DFT results

At the r²SCAN+rVV10 level, Cd-doped tetragonal (P42/nmc) Hf0.5Zr0.5O2 with Cd on 3.12% of cation sites and compensating vacancies on 1.56% of O sites (zero external stress, random alloy modelled by one Zr16Hf15CdO63 SQS) (remark: not checked against measurements) shows a Hill bulk modulus, BH of 184 GPa and an arithmetic mean of the Voigt and Reuss shear moduli of 65 GPa.
At the LDA level, polar orthorhombic (Pca21) ZrO2 with Ge on 9.38% of the cation sites (stress-free, one quasi-random Zr29Ge3O64 cell) (remark: not checked against measurements; uncertain, as one strain is very soft) shows a Hill bulk modulus, BH of 212 GPa and an arithmetic mean of the Voigt and Reuss shear moduli of 87 GPa.
At the LDA level, polar orthorhombic (Pca21) ZrO2 with Ge on 6.25% of the cation sites, with the dopants filling adjacent cation planes in turn, normal to the polar phase's c axis (stress-free, Zr30Ge2O64 cell) (remark: not checked against measurements; uncertain, as one strain is very soft) shows a Hill bulk modulus, BH of 211 GPa and an arithmetic mean of the Voigt and Reuss shear moduli of 97 GPa.
At the r²SCAN level, polar orthorhombic (Pca21) HfO2 with Y on 12.5% of the cation sites and F on 6.25% of the anion sites (stress-free, one quasi-random Hf28Y4O60F4 cell) (remark: not checked against measurements) shows a Hill bulk modulus, BH of 214 GPa and an arithmetic mean of the Voigt and Reuss shear moduli of 107 GPa.
According to r²SCAN+rVV10, La/Ta co-doped tetragonal HfO2 (P42/nmc) with 12.5% La and 12.5% Ta on the cation sites (zero external stress, random alloy modelled by one Hf24La4Ta4O64 SQS) (remark: not checked against measurements; the tetragonal cell is distorted, and is tetragonal only on average) has a Hill bulk modulus, BH of 181 GPa and an arithmetic mean of the Voigt and Reuss shear moduli of 53 GPa.
According to r²SCAN, polar Pca2₁ Hf0.5Zr0.5O2 containing Be on 6.25% of cation sites together with compensating O-site vacancies on 3.12% of O sites (zero external stress, random alloy modelled by one Hf15Zr15Be2O62 SQS) (remark: not checked against measurements) has a Hill bulk modulus, BH of 198 GPa and an arithmetic mean of the Voigt and Reuss shear moduli of 90 GPa.
At the r²SCAN+rVV10 level, lanthanum and cerium co-doped monoclinic HfO2 (P21/c) on 6.25% and 3.12% of cation sites respectively, with 1.56% of O sites vacant for charge compensation (zero external stress, random alloy modelled by one Hf29La2CeO63 SQS) (remark: not checked against measurements) shows a Hill bulk modulus, BH of 168 GPa and an arithmetic mean of the Voigt and Reuss shear moduli of 94 GPa.
At the r²SCAN+rVV10 level, tetragonal P42/nmc ZrO2 co-doped with Sc on 6.25% of cation sites and F on 3.12% of anion sites (zero external stress, random alloy modelled by one Zr30Sc2O62F2 SQS) (remark: not checked against measurements) shows a Hill bulk modulus, BH of 186 GPa and an arithmetic mean of the Voigt and Reuss shear moduli of 73 GPa.
At the PBEsol level, Al-doped polar orthorhombic (Pca2_1) Hf0.5Zr0.5O2 with Al on 6.25% of cation sites, compensating vacancies on 1.56% and uncompensated vacancies on 3.12% of the O sites (zero external stress, random alloy modelled by one Hf15Zr15Al2O61 SQS) (remark: not checked against measurements; uncertain, as one strain is very soft) shows a Hill bulk modulus, BH of 200 GPa and an arithmetic mean of the Voigt and Reuss shear moduli of 92 GPa.
At the PBEsol level, La,Ta-codoped polar orthorhombic HfO2 (Pca2₁) with 3.12% La and 3.12% Ta on the cation sites (zero external stress, random alloy modelled by one Hf30LaTaO64 SQS) (remark: not checked against measurements) shows a Hill bulk modulus, BH of 214 GPa and an arithmetic mean of the Voigt and Reuss shear moduli of 109 GPa.
At the LDA level, Sc,Nb-codoped polar orthorhombic ZrO2 (Pca2₁) with 3.12% Sc and 3.12% Nb on the cation sites (zero external stress, random alloy modelled by one Zr30ScNbO64 SQS) (remark: not checked against measurements) shows a Hill bulk modulus, BH of 223 GPa and an arithmetic mean of the Voigt and Reuss shear moduli of 109 GPa.
At the HSE06 level, polar orthorhombic (Pca21) ZrO2 with Ba on 3.12% of the cation sites and Nb on 6.25% of the cation sites (stress-free, one quasi-random Zr29Nb2BaO64 cell) (remark: not checked against measurements) shows a Hill bulk modulus, BH of 180 GPa and an arithmetic mean of the Voigt and Reuss shear moduli of 98 GPa.
At the r²SCAN+rVV10 level, monoclinic (P21/c) Hf0.5Zr0.5O2 with Lu on 6.25% of the cation sites and Ta on 6.25% of the cation sites (stress-free, one quasi-random Hf14Zr14Lu2Ta2O64 cell) (remark: not checked against measurements) shows a Hill bulk modulus, BH of 177 GPa and an arithmetic mean of the Voigt and Reuss shear moduli of 97 GPa.
At the r²SCAN level, HfO2 (Pca2₁) doped with Ce at 3.12% of the cation sublattice (zero external stress, random alloy modelled by one Hf31CeO64 SQS) (remark: not checked against measurements) shows a Hill bulk modulus, BH of 220 GPa and an arithmetic mean of the Voigt and Reuss shear moduli of 115 GPa.
At the r²SCAN level, polar Pca2₁ HfO2 containing Pr on 12.5% of cation sites together with compensating O-site vacancies on 3.12% of O sites (zero external stress, random alloy modelled by one Hf28Pr4O62 SQS) (remark: not checked against measurements; the polar phase is strongly distorted) shows a Hill bulk modulus, BH of 187 GPa and an arithmetic mean of the Voigt and Reuss shear moduli of 88 GPa.
According to r²SCAN+rVV10, monoclinic (P21/c) ZrO2 with Y on 6.25% of the cation sites, compensating vacancies on 1.56% of the O sites and uncompensated vacancies on 3.12% of the O sites (stress-free, one quasi-random Zr30Y2O61 cell) (remark: not checked against measurements) has a Hill bulk modulus, BH of 163 GPa and an arithmetic mean of the Voigt and Reuss shear moduli of 80 GPa.